LAK on r²SCAN geometries run on a-InGaZnO4 (cooling rate 3 K/ps), Ga atom (bonded to 5 O; 2.66 Å from the defect) at interstitial H (charge +1; as a hydroxyl; nearest metals Ga at 2.3 Å, Ga at 2.7 Å, In at 2.8 Å, Zn at 2.9 Å and In at 3.0 Å) (remark: such values missed their lab check; a learned potential made the glass; includes a lasting rearrangement of the glass) finished: ⁷¹Ga NMR quadrupolar coupling parameter C_Q = 7.2 MHz